Computed values

When Mn2FeAl in Fm-3m is calculated with TM (remark: not the ground state), the N(E) within ~0.2 eV of E_F is 0.762 states/eV per atom, the average band velocity magnitude at E_F is 1.590 10⁵ m/s, the spin polarization P close to the Fermi level is 59.49 % and the largest atomic spin magnetic moment is 2.722 μ_B.
When La4Au3Li in Pmm2 is calculated with r²SCAN, the N(E) within ~0.2 eV of E_F is 0.846 states/eV per atom.
When Sr2CoAl in R3m is calculated with r²SCAN, the N(E) within ~0.2 eV of E_F is 0.836 states/eV per atom, the average band velocity magnitude at E_F is 3.087 10⁵ m/s, the Hill shear modulus is 7.97 GPa, the Young's modulus (Voigt–Reuss–Hill average) is 21.64 GPa, the C11 is 51.08 GPa and the C12 is 31.39 GPa.
When Nb2Pd in Fmmm is calculated with rVV10, the N(E) within ~0.2 eV of E_F is 0.769 states/eV per atom and the average band velocity magnitude at E_F is 4.623 10⁵ m/s.
When CaYFe2O5 in P4/mmm (in the BaYFe2O5 lattice) is calculated with r²SCAN, the N(E) within ~0.2 eV of E_F is 0.193 states/eV per atom, the spin polarization P close to the Fermi level is -57.68 % and the largest atomic spin magnetic moment is 3.782 μ_B.
When TaAu in P4/mmm is calculated with r²SCAN, the N(E) within ~0.2 eV of E_F is 0.594 states/eV per atom, the average band velocity magnitude at E_F is 6.810 10⁵ m/s, the Hill shear modulus is 80.97 GPa, the Young's modulus (Voigt–Reuss–Hill average) is 215.4 GPa, the C11 is 319.6 GPa and the C12 is 140.9 GPa.
We ran optPBE-vdW on Rh2B in Pnnm (at 4 gigapascals) and found that its N(E) within ~0.2 eV of E_F is 0.934 states/eV per atom.
When Cd4Bi2O in I4/mmm (in the Ca4Bi2O lattice) is calculated with mBEEF, the N(E) within ~0.2 eV of E_F is 0.408 states/eV per atom.
We ran MS-PBEl on CoCd in P6/mmm (parallel spins) and found that its N(E) within ~0.2 eV of E_F is 0.544 states/eV per atom, its spin polarization P close to the Fermi level is -37.47 % and its largest atomic spin magnetic moment is 1.528 μ_B.
We ran TM on LaTlInAsSe4 in P2/m and found that its N(E) within ~0.2 eV of E_F is 0.078 states/eV per atom.
When Na2ScTiO4 in P2/m (in the Na2ScCrO4 lattice) is calculated with r²SCAN, the N(E) within ~0.2 eV of E_F is 0.268 states/eV per atom, the spin polarization P close to the Fermi level is 98.50 % and the largest atomic spin magnetic moment is 0.787 μ_B.
We ran GGA-PBEsol on MgMn4Ga3 in R-3m and found that its N(E) within ~0.2 eV of E_F is 0.662 states/eV per atom, its spin polarization P close to the Fermi level is -53.49 % and its largest atomic spin magnetic moment is 2.144 μ_B.
When Zr4NiGaN2 in P-6m2 is calculated with LAK, the N(E) within ~0.2 eV of E_F is 0.693 states/eV per atom.
When In2Ge in Fm-3m is calculated with GGA-PBEsol (remark: doubtful), the N(E) within ~0.2 eV of E_F is 0.233 states/eV per atom and the average band velocity magnitude at E_F is 9.095 10⁵ m/s.
We ran r²SCAN+rVV10 on tantalum disulphide (TaS2) in R-3m and found that its N(E) within ~0.2 eV of E_F is 0.509 states/eV per atom.
When BiSbTe3 in C2/m is calculated with SG4, the N(E) within ~0.2 eV of E_F is 0.142 states/eV per atom.
When Ga4AlN2As3 in R3m (+2% (0001) biaxial strain) is calculated with r²SCAN, the N(E) within ~0.2 eV of E_F is 0.061 states/eV per atom, the E_strained − E_unstrained is 8.205 meV per atom and the mean in-plane normal stress in the tension-positive convention is 3.639 GPa.
We ran GGA-PBEsol on MnFe3 in R-3m and found that its N(E) within ~0.2 eV of E_F is 1.190 states/eV per atom, its average band velocity magnitude at E_F is 2.746 10⁵ m/s, its spin polarization P close to the Fermi level is 48.43 % and its largest atomic spin magnetic moment is 1.988 μ_B.
When La3Se4 in R-3m is calculated with r²SCAN+rVV10, the N(E) within ~0.2 eV of E_F is 0.320 states/eV per atom, the Hill shear modulus is 13.58 GPa, the Young's modulus (Voigt–Reuss–Hill average) is 35.86 GPa, the C11 is 76.91 GPa, the C12 is 26.08 GPa and the C13 is 19.24 GPa.
We ran GGA-PBEsol on SnSi7C2 in Cm and found that its N(E) within ~0.2 eV of E_F is 0.063 states/eV per atom.
We ran r²SCAN+SOC on Ta4AlGe in I422 and found that its N(E) within ~0.2 eV of E_F is 0.566 states/eV per atom.
We ran r²SCAN on GeSi7C2 in R3m (-1% (11-20) biaxial strain) and found that its N(E) within ~0.2 eV of E_F is 0.066 states/eV per atom, its E_strained − E_unstrained is 2.882 meV per atom and its mean in-plane normal stress in the tension-positive convention is -2.791 GPa.
We ran WC on fluorite-type platinum dialuminide in Fm-3m (uniaxial strain ∥ [111]: +2%, transverse dimensions constant) and found that its N(E) within ~0.2 eV of E_F is 0.397 states/eV per atom and its average band velocity magnitude at E_F is 9.894 10⁵ m/s.
We ran r²SCAN on Sc4RuCo in I422 (at 4 gigapascals) and found that its N(E) within ~0.2 eV of E_F is 0.906 states/eV per atom.
When MnFePtNi5 in Amm2 ([100] axis strained uniaxially by +2%) is calculated with GGA-PBEsol, the N(E) within ~0.2 eV of E_F is 0.749 states/eV per atom, the spin polarization P close to the Fermi level is -30.07 %, the largest atomic spin magnetic moment is 3.290 μ_B, the E_strained − E_unstrained is 2.467 meV per atom and the stress along the uniaxial loading direction (positive for tension) is 3.564 GPa.
When Nb4Mo3Ru in Pmmm (+2% biaxial strain in the (001) plane) is calculated with revTPSS, the N(E) within ~0.2 eV of E_F is 0.614 states/eV per atom.
We ran N12 on Ir2Ni in P-3m1 (+1.5% (11-20) biaxial strain) and found that its N(E) within ~0.2 eV of E_F is 1.353 states/eV per atom, its average band velocity magnitude at E_F is 3.776 10⁵ m/s, its E_strained − E_unstrained is 10.64 meV per atom and its mean in-plane normal stress in the tension-positive convention is 8.677 GPa.
We ran GGA-PBEsol on Mo3Ge in P63/mmc and found that its N(E) within ~0.2 eV of E_F is 0.667 states/eV per atom.
When Cd3SeTe2 in P-3m1 is calculated with SCAN, the N(E) within ~0.2 eV of E_F is 0.313 states/eV per atom.
When Mg3IrAu2 in P4/mmm is calculated with MN15-L, the N(E) within ~0.2 eV of E_F is 0.261 states/eV per atom.
We ran GGA-PBEsol on Ca3MgGe6 in Pm and found that its N(E) within ~0.2 eV of E_F is 0.160 states/eV per atom.
We ran optB86b-vdW on Ta2CrOs in P4/mmm and found that its N(E) within ~0.2 eV of E_F is 0.368 states/eV per atom and its average band velocity magnitude at E_F is 3.889 10⁵ m/s.